| compound | symmetry | method | shear modulus of elasticity [GPa] | E-modulus [GPa] | lateral contraction ratio ν | theoretical density [g cm⁻³] | hydrostatic bulk modulus [GPa] | universal anisotropy index A^U |
|---|---|---|---|---|---|---|---|---|
| Dy4Ba3O9 | R32, rhombohedral | r²SCAN | 51.3 | 134 | 0.30 | 7.35 | 113 | 0.33 |
| Sc2Au4Zn5 | Fmmm | r²SCAN | 40.3 | 108 | 0.34 | 10.2 | 111 | 1.4 |
| GaNi3Nb2 | P6_3/mmc, hexagonal | r²SCAN | 94.2 | 244 | 0.30 | 8.96 | 201 | 0.05 |
| Ca5Si4 | C2/m | r²SCAN | 34.6 | 83.8 | 0.21 | 2.31 | 46.7 | 0.90 |
| Nb6Mg3O11 | P-3m1, trigonal | r²SCAN | 95.2 | 246 | 0.29 | 5.66 | 197 | 0.09 |
| Cu3Co2Hf3 | P-62m, hexagonal | r²SCAN | 61.7 | 162 | 0.31 | 11.5 | 142 | 0.15 |
| In7Au4Ba3 | C2/m, monoclinic | r²SCAN | 16.0 | 43.5 | 0.36 | 8.89 | 51.2 | 1.5 |
| Fr2TeBr4Cl2 | I4/mmm | r2SCAN+rVV10 | 8.1 | 20.6 | 0.26 | 5.04 | 14.6 | 0.40 |
| CrPSe3S | C2/m, monoclinic | r2SCAN+rVV10 | 18.0 | 44.9 | 0.24 | 4.24 | 22.7 | 4.3 |
| VAlF5 | Immm, orthorhombic | r2SCAN+U | 44.5 | 118 | 0.32 | 3.44 | 109 | 8.9 |
| Al2PdLi | Fm-3m, cubic | r²SCAN | 62.0 | 158 | 0.27 | 4.99 | 115 | 2.5 |
| ordered Sc3In0.75Ga0.25 | P4/mmm, tetragonal | r²SCAN | 43.7 | 107 | 0.23 | 4.37 | 66.1 | 0.15 |